DFT results

PBEsol ΔSCF on r²SCAN+rVV10 geometries gives a surface Si atom (bonded to 3 Si, and to Cl of the adsorbate; 1.5 Å below the adsorbate-free surface's top heavy atom) beside reacted SiHCl3 (split into Cl2FHSi (with F from the slab, with no bond to the surface) and Cl (on Si)) on F/Si(100)-(2×1) (1 ML, one F per dimer atom) (coverage 0.85 per nm²) (remark: its lab check passed, but had no case like this; other products may be lower) a core-level Si 2p3/2 binding energy (from the vacuum level of the adsorbate-free surface, calibrated to one measured line) of 106.38 eV and a core-level Si 2p3/2 binding-energy shift (relative to the substrate's own line) of 0.74 eV.